Simulation summary

Fe replacing Cu (Fe_Cu) in IrCuIn₄ (Fmmm, No. 69) (site fraction 1/4) was studied in HSE06 (remark: doubtful), where its ΔE_sub equals 0.0 eV.

Within MS-B86bl, Si replacing Al (Si_Al) (site 1 of 4) in Al₇P₆As (Imm2, No. 44) (site fraction 1/14) (remark: doubtful: it includes the strain energy of another functional's geometry) is found to have a ΔE_sub of 2.0 eV.

Within PBEsol, Ru replacing Fe (Ru_Fe) in Hf₂Fe₃Pt (P6₃/mmc, No. 194) (site fraction 1/18) (remark: doubtful) is found to have a ΔE_sub of 0.0 eV.

Ag replacing Rh (Ag_Rh) (site 1 of 2) in La₈Rh₅Co (I4̄, No. 82) (site fraction 1/10) was studied in BLYP (remark: doubtful: it includes the strain energy of another functional's geometry), where its ΔE_sub equals 1.1 eV.

Within HSE06, Ga replacing Pd (Ga_Pd) (11-fold site) in Pd₂Ge (P31m, No. 157) (site fraction 1/18) is found to have a ΔE_sub of 1.0 eV.

Within GAM, Rb substituting for Cs (site 2 of 2) in CsFeF4 (P4/nmm) (1 in 4) (remark: not the ground state) is found to have a ΔE_sub of 0.0 eV.

Sc replacing Ga (Sc_Ga) in wolframite-type gallium tantalate (site fraction 1/4) was studied in PBEsol, where its ΔE_sub equals -4.4 eV.

Be replacing Co (Be_Co) in Co₂ZrSi₂ (I4/mmm, No. 139) (site fraction 1/10) was studied in TM (remark: doubtful: it includes the strain energy of another functional's geometry), where its ΔE_sub equals 1.1 eV.

Within PET-OMAD-S (machine-learned potential), Mo replacing Ta (Mo_Ta) in Ta₃Al₂C (P4₁32, No. 213) (site fraction 1/12) is found to have a ΔE_sub of 0.5 eV.

Ag substituting for Cu in Cu2CdSnSe2Te2 (Fmm2) (1 in 8) was studied in optB88-vdW (remark: doubtful: it includes the strain energy of another functional's geometry), where its ΔE_sub equals 0.2 eV.

Mg replacing Li (Mg_Li) in LiLa₂AuO₂Se₂ (P4̄m2, No. 115) (site fraction 1/4) was studied in PET-OMat-S (machine-learned potential), where its ΔE_sub equals 0.5 eV.

Cd replacing Au (Cd_Au) in Hf₃Au₂Al (Fd3̄m, No. 227) (site fraction 1/8) was studied in PBEsol, where its ΔE_sub equals 1.3 eV.

As replacing O (As_O) in Ba₂SrSeO₆ (Fm3̄m, No. 225) (site fraction 1/24) was studied in MACE-MPA-0 (machine-learned potential), where its ΔE_sub equals 6.1 eV.

Within SG4, Sc replacing Ta (Sc_Ta) (site 2 of 3) in Ta₃Nb₂VC₆ (P3m1, No. 156) (site fraction 1/12) (remark: doubtful: it includes the strain energy of another functional's geometry) is found to have a ΔE_sub of -0.6 eV.

Within LDA, In replacing Zn (In_Zn) in AuCu₂Zn (P4/mmm, No. 123) (site fraction 1/8) (remark: doubtful: it includes the strain energy of another functional's geometry) is found to have a ΔE_sub of 0.4 eV.

Within LDA, S replacing As (S_As) (site 4 of 7) in Ga₄Al₃As₇ (Imm2, No. 44) (site fraction 1/14) (remark: doubtful: it includes the strain energy of another functional's geometry) is found to have a ΔE_sub of 0.2 eV.